Calculated properties

When near-interface N_O in an a-Al₂O₃/a-InGa₃Zn₂O₈ stack (at a depth of 6.3 Å in amorphous InGa₃Zn₂O₈ from interface 1, with 1 Ga, 2 In and 1 Zn nearest neighbors) is calculated with r²SCAN (remark: one site in one model; shallow levels aren't counted; includes a wider rearrangement of the stack; a lower state of another sort isn't counted; a more oxidized form may be more stable), the stable charge with the Fermi level at the VBM of amorphous InGa3Zn2O8 is 5 e and the stable charge with the Fermi level at the CBM of amorphous InGa3Zn2O8 is -1 e. We ran r²SCAN+rVV10 on the reaction Si-O + H2 → Si-H + H-O of one molecule with one Si-O bond in SiO₂ (amorphous, ordinary density, from bond switching) (lowest located in a site search for this bond type) (remark: this method missed its lab check on reaction energies; the glass is a bond-switching model) and found that its reaction energy (from the free gas and the empty glass, negative if favourable) is 0.23 eV. We ran rev-vdW-DF2 on CH₃OH* dissociation to CH₃O* + H* on CH₂CHCH₂/Ir(211) with 1.8 CH₂CHCH₂ species/nm² (A = 1.09 nm²) (remark: this method missed its lab check on clean surfaces' barriers) and found that its activation barrier from the adsorbed reactant is 0.43 eV, its reverse activation barrier from the separately adsorbed products is 1.21 eV and its energy of the transition state less that on the clean surface, both relative to the gas is 0.05 eV. We ran HSE on the N-Y pair (N_{O}–Y_{Hf}) in monoclinic hafnium oxide (charge -1, spin 1/2, on the O site with 4 Hf at a mean 2.20 Å, about C1 symmetry, nucleus: O with 3 Hf at 2.04 to 2.15 Å, 2.79 Å from the atom with the most spin) (remark: this charge is never the stable one) and found that its principal ¹⁷O hyperfine value (smallest in size) is -2.81 MHz, its principal ¹⁷O hyperfine value (middle in size) is -2.95 MHz, its principal ¹⁷O hyperfine value (largest in size) is -20.3 MHz and its core-polarization part of the isotropic ¹⁷O hyperfine coupling is 4.63 MHz. We ran r²SCAN+rVV10 on a substitutional B impurity at the Te site (B_{Te}) in zinc-blende ZnTe and found that its distance from the B atom to its nearest neighbour, Zn (charge +1) is 2.11 Å, its displacement of the B atom from the lattice site (charge +1) is 0.68 Å, its distance from the B atom to its nearest neighbour, Zn (charge 0) is 2.05 Å and its displacement of the B atom from the lattice site (charge 0) is 0.57 Å. We ran harmonic transition-state theory on r²SCAN+rVV10//rev-vdW-DF2 on the decomposition of surface-bound RuCl₄ to surface-bound RuCl₃ and Cl on Ru(0001) already carrying 5.9 Cl adatoms per nm² (A = 1.02 nm²) (remark: the same calculation in rev-vdW-DF2 missed its lab check on clean surfaces' barriers; an adsorbed state may be short-lived; the barrier may be too high, as the path starts above the reactants' lowest state; only an estimate, as no saddle converged; may be too fast, as any rise to the separated fragments isn't counted; may be bound too weakly, as this method favours another spin) and found that its log10 of the forward rate constant in s⁻¹ (200 °C) is 7.0, its log10 of the forward rate constant in s⁻¹ (300 °C) is 8.1 and its log10 of the forward rate constant in s⁻¹ (400 °C) is 8.8. We ran r²SCAN on threefold-coordinated Si with back bonds to one Ge, one O and one Si near the interface of HfO₂/SiO₂ on Si-strained Si₀.₅Ge₀.₅(001) (0.4 Å into the Si0.5Ge0.5 from interface 4, the lower (001) face of Si0.5Ge0.5 against SiO2, total charge 0, reaction: among the atoms of Si• + HF, a step that breaks Hf-F and forms Si-F) (remark: one path at one site in one model; a more direct path may be much lower; the products have a lower arrangement; not checked against measurements) and found that its reverse barrier is 0.80 eV. We ran HISS on a C dangling bond (backed by three C, a C on a Si site of the top layer) with added SH near the interface of SiO2 on the polar faces of 4H-SiC (model 4) (in the 4H-SiC, 1.1 Å away from interface 1 with SiO₂, Si face (0001)) (remark: one site in one model; the site was built around H, so may be tight; a lower structure may be missing; its depth differs with its charge; not checked against measurements) and found that its binding energy (positive if bound) relative to a free SH radical (charge +1 before and after) is 0.23 eV, its binding energy (positive if bound) relative to a free SH radical (charge 0 before and after) is 1.81 eV, its binding energy (positive if bound) relative to a free SH radical (Fermi level at mid-gap of 4H-SiC) is 1.81 eV and its binding energy (positive if bound) relative to a free SH radical (Fermi level at the CBM of 4H-SiC) is 1.81 eV. When the reaction CH3CH(CH3)OH* → CH3CH(CH3)O* + H* on Mo(110) precovered with 1.7 PhEt per nm² (1.75 nm² cell, PhEt: ethylbenzene) is calculated with r²SCAN+rVV10//rev-vdW-DF2 (remark: the same calculation in rev-vdW-DF2 missed its lab check on clean surfaces' barriers; the search may have missed a lower arrangement of the layer; the clean surface's cell may differ in width), the energy of the transition state less that on the clean surface, both relative to the gas is 0.23 eV. We ran RPBE on r²SCAN geometries on antimony in place of an tantalum atom in amorphous Ru₃₇Ta₃₇N₂₆ (site average) (remark: not checked against measurements; a learned potential made the glass; only 2 sites gave a value) and found that its substitution energy (against bulk Sb and bulk Ta) is 2.38 eV. When Li on Ga's site next to Ti on Ga's site in β-Ga2O3 (C2/m) (charge +2, spin 3/2, on the Ga site with 4 O at a mean 1.84 Å and the Ga site with 6 O at a mean 2.00 Å, about Cs symmetry, nucleus: Ga with 4 O at 1.82 to 1.89 Å, 3.54 Å from the atom with the most spin, mean of 2 alike) is calculated with HSE (remark: the ground state is unsure), the quadrupole coupling eQVzz/h of ⁶⁹Ga is 24.2 MHz, the field-gradient asymmetry η is 0.77, the net spin on the atom (in its Voronoi cell) is -0.006 electrons, the net s spin on the atom (in its PAW sphere) is -0.005 electrons, the net p spin on the atom (in its PAW sphere) is -0.010 electrons and the net d spin on the atom (in its PAW sphere) is 0.005 electrons. When the gas-phase reaction [GaH2Me]2 → 2 GaH2Me is calculated with a collision-limit estimate on PBE0-D3(BJ) (remark: not checked against measurements), the log10 of an upper bound on the high-pressure rate constant in s⁻¹ (200 °C) is 6.7, the log10 of an upper bound on the high-pressure rate constant in s⁻¹ (300 °C) is 8.7 and the log10 of an upper bound on the high-pressure rate constant in s⁻¹ (400 °C) is 10.1. When the Zn-Zr pair (Zn_{Al}–Zr_{Al}) in wurtzite aluminum nitride (charge +1, spin 1/2, about Cs symmetry, nucleus: Zr with 5 N at 2.03 to 2.93 Å, part of the defect, 4.98 Å from the atom with the most spin) is calculated with HSE, the quadrupole coupling eQVzz/h of ⁹¹Zr is -15.1 MHz, the field-gradient asymmetry η is 0.48, the net spin on the atom (in its Voronoi cell) is 0.004 electrons, the net s spin on the atom (in its PAW sphere) is 0.001 electrons, the net p spin on the atom (in its PAW sphere) is 0.001 electrons and the net d spin on the atom (in its PAW sphere) is 0.002 electrons. When the gas-phase protolysis Ti(N(CH3)2)3Cp + CH3OH → Ti(N(CH3)2)2(CH3O)Cp + HN(CH3)2 is calculated with r²SCAN-D4//ωB97X-D3(BJ) (remark: the same calculation in ωB97M-V missed its lab check on activation energies), the activation enthalpy at 298 K (from separated reactants, singlet path) is 6.4 kJ/mol. When an O atom (bonded to 1 Si at 1.58 Å and 1 Hf at 2.06 Å with an angle of 98°; 5.4 Å from the defect's centre; 0.6 Å into the amorphous SiO2 from the interface) at an O vacancy with added H (charge -1; 0.3 Å into the amorphous SiO2 from the interface) in a stack of o-Hf₀.₅Zr₀.₅O₂(100) on a-SiO₂ is calculated with HSE (remark: one small model of the interface; the alloy is an ordered stand-in; atoms move off their sites), the intrinsic-atomic-orbital (IAO) charge of O (ground state) is -0.87 e. We ran r²SCAN+rVV10 on the etch step (*N)2(*NH)SiF + HF(g) + NH3(g) → (*N)(*NH)SiF2 + *NH + NH3(g) (HF breaking the Si-N back bond (to *N), with NH3 as the proton's relay) on β-Si3N4(0001) with 6.0 NH2 and 6.0 NH per nm² (1.50 nm² cell) (remark: the saddle covers only a later part of the step) and found that its zero-point correction to the activation barrier (from the adsorbed state) is 0.02 eV and its zero-point correction to the transition-state energy (relative to the separated reactants) is 0.18 eV. When the reaction Rh(MeCp)(chd)* → Rh(MeCp)* + chd* on Rh(111) precovered with 5.7 NH per nm² (1.57 nm² cell, chd: 1,3-cyclohexadiene) is calculated with harmonic transition-state theory on RPBE//rev-vdW-DF2 (remark: DFT didn't follow the whole path; may be too fast, as any rise to the separated fragments isn't counted; the reactant is unbound in this method, so this means little), the log10 of the forward rate constant in s⁻¹ (200 °C) is -3.0, the log10 of the forward rate constant in s⁻¹ (300 °C) is -0.1 and the log10 of the forward rate constant in s⁻¹ (400 °C) is 1.9. We ran r²SCAN-D4/SMD//B3LYP-D4 on H₂PO₄⁻-induced splitting of Si(OSiH₃)₂(OH)-OH (SiO₂ model cluster) at its Si–O bond under aqueous conditions (extra explicit waters: 3, etchant: 1 M, mechanism: associative) (remark: this method missed its lab check) and found that its Gibbs energy barrier at 25 °C (largest rise from the reactants or any minimum reached first) is 42.6 kJ/mol and its log10 of the Eyring rate per bond in s⁻¹ (25 °C, 1 mol/L of etchant) is 5.3. When the recoil ejection of CuCl from the surface of clean Cu(111) + 9.1 Cl/nm² (whole-group outward normal kick of CuCl (shared ligands counted), surface bonds 9 Cu-Cu + 2 Cu-Cl + 2 Cl-Cu, Cu depth 1.60 Å below the highest atom, 0.66 nm² cell at 0 K) is calculated with r²SCAN molecular dynamics (remark: not checked against measurements), the outward kinetic energy left to the CuCl once it has escaped (estimated after a recoil of 5.297 eV) is 0.19 eV, the outward kinetic energy left to the CuCl once it has escaped (estimated after a recoil of 5.576 eV) is 0.72 eV and the outward kinetic energy left to the CuCl once it has escaped (estimated after a recoil of 6.179 eV) is 1.50 eV. When a substitutional Os impurity at the Ti site (Os_{Ti}) in rutile titanium dioxide (P4₂/mnm, tetragonal) (charge +2, spin 1, approx. C2h) is calculated with PBEsol on HSE06 geometries, the net spin on all the O atoms is 0.69 electrons, the net spin on all the Os atoms is 1.13 electrons and the net spin on all the Ti atoms is 0.18 electrons. We ran ωB97M-V/SMD//B3LYP-D4 on Si-O bond breaking in Si(CH₂Cl)(CH₃)₂-OSiH₃ by water attack in aqueous solution, as a cluster model of a silylated oxide or low-k film (in neat water with 3 additional explicit waters, associative route) (remark: this method missed its lab check; in ωB97M-V/SMD it lies below a neighboring minimum, so is no barrier from that side) and found that its Gibbs energy of the second transition state relative to the separated reactants (H transfer, 25 °C) is 122.5 kJ/mol. We ran B3LYP-D4/C-PCM on the aqueous cleavage of the Si-O bond of Si-OH at a bridgehead of the cage Si(OSiH2O)3SiH (a cluster model of SiO2) by water (helped by H3PO4) (extra explicit waters: 3, etchant: 1 M, mechanism: associative) (remark: this method missed its lab check) and found that its Gibbs energy rise at 25 °C (between the two points that set ωB97M-V's barrier) is 81.0 kJ/mol. When SiCl₄* → SiCl₃* + Cl* on Ru/Si-terminated RuSi(110) (CsCl-type) with 14.4 Si per nm² already adsorbed (A = 0.97 nm²) is calculated with harmonic transition-state theory on optB88-vdW//rev-vdW-DF2 (remark: the same calculation in rev-vdW-DF2 missed its lab check on clean surfaces' barriers; the surface itself rearranges; DFT didn't follow the whole path), the log10 of the backward rate constant in s⁻¹ (300 °C, per site at unit coverages) is -2.5. When the dissociative step Si₂Cl₆* → 2 SiCl₃* on the Si-terminated NbSi₂(10-12) slab precovered to 5.2 Br nm⁻² (A = 1.53 nm²) is calculated with optB88-vdW//rev-vdW-DF2 (remark: the same calculation in rev-vdW-DF2 missed its lab check on clean surfaces' barriers; the barrier may be too low, as DFT didn't follow the whole path), the energy of the transition state relative to the gas-phase reactant is 0.81 eV. We ran r²SCAN+rVV10 on one N2 molecule in non-crystalline Nb₂O₅ (guest stationary in the most stable position of one cell, its centre 2.77 Å from the nearest atom of the empty glass, nearest guest–host pair N–O at 2.78 Å) (remark: a learned potential made the glass) and found that its harmonic wavenumber of the guest with the glass held still (highest mode) is 2490 cm-1, its harmonic wavenumber of the guest with the glass held still (2nd highest mode) is 170 cm-1, its harmonic wavenumber of the guest with the glass held still (3rd highest mode) is 140 cm-1, its harmonic wavenumber of the guest with the glass held still (4th highest mode) is 130 cm-1, its harmonic wavenumber of the guest with the glass held still (5th highest mode) is 110 cm-1 and its harmonic wavenumber of the guest with the glass held still (6th highest mode) is 60 cm-1. We ran optB88-vdW on rev-vdW-DF2 geometries on an ordered monolayer of the aminosilane C15H35NOSi (O-H* + R-SiMe2(NMe2) → O-SiMe2R* + HNMe2, R = 11-hydroxyundecyl) on 4H-SiC(0001):OH, with a 1:1 ratio of OH to top-layer Si atoms (molecular coverage 2.44 nm⁻², 1 per periodic cell) (remark: this kind of calculation missed its lab check; on the hexagonally stacked one of this polytype's two terraces; such changes were mostly too negative; the uncoated slab has two close forms, which differ in work function) and found that its change in work function on coating (the step in the vacuum level, with no band bending) is 0.62 eV. We ran DD-PBE0 on HSE06 geometries on Mg on Al's site next to Zr on Al's site in alpha-Al2O3 (R-3c) (charge -1, spin 1/2, about C1 symmetry, nucleus: Zr with 6 O at 1.97 to 2.21 Å, part of the defect and with the most spin) (remark: not checked against measurements) and found that its quadrupole coupling eQVzz/h of ⁹¹Zr is -44.7 MHz. When MoO₂Cl₂ adsorbed on fluorinated bixbyite In₂O₃(111) with 10.1 F per nm² (non-dissociative adsorption, θ = 0.56 nm⁻²) is calculated with r²SCAN+rVV10 (remark: one of several forms of this termination; at best metastable, as a reacted form is lower in r2SCAN+rVV10), the net Bader charge on the adsorbate is 0.02 e and the vacuum level shift on adsorption is 0.19 eV. We ran RPBE on a supported 5-atom W cluster on adsorbate-free C54-TiSi₂(001) (unreacted with the surface) (remark: the same calculation in r2SCAN+rVV10 missed its lab check; rests on an intact structure that is metastable against reacting with the surface; the thin slab distorts; the surface is metastable, as it has a lower form) and found that its energy of the heaped or upright form less the flat-lying form is -0.55 eV. We ran r²SCAN+rVV10 on a surface O atom (bonded to 3 Y, and to Mo of the adsorbate; 0.5 Å below the adsorbate-free surface's top heavy atom) beside reacted MoO2Cl2 (split into ClMoO2 (on O and Y) and Cl (on Y)) on hydroxylated (111)-oriented slab of bixbyite Y₂O₃ with 3.1 bridged OH groups per nm² (areal coverage of 0.52 per square nanometer) (remark: other products may be lower) and found that its shortest bond length O-Y is 2.31 Å, its longest bond length O-Y is 2.67 Å and its bond length O-Mo (to the adsorbate) is 2.04 Å. When near-interfacial N_i defect in a SiO₂/Si₃N₄ stack (host a-SiO₂, depth from interface 1: 1.7 Å, bonded neighbors: 3 Si at q = +1, 2 Si at q = -3) is calculated with HSE (remark: one site in one model; includes a wider rearrangement of the stack; the defect moves or rebonds away from this site; not converged with the cell's size; its depth differs with its charge; this method missed its lab check), the transition level above valence band of amorphous Si3N4 (0/-1) is 1.01 eV, the transition level below conduction band of amorphous Si3N4 (0/-1) is 3.43 eV, the transition level above valence band of amorphous SiO2 (0/-1) is 3.42 eV, the transition level below conduction band of amorphous SiO2 (0/-1) is 4.05 eV, the transition level above valence band of amorphous Si3N4 (-1/-3) is 1.81 eV and the transition level below conduction band of amorphous Si3N4 (-1/-3) is 2.63 eV. We ran DD-RSH-CAM on an interstitial Pd atom (Pdᵢ) in B1 lead selenide and found that its distance from the Pd atom to its nearest neighbour, Se (charge 0) is 2.68 Å.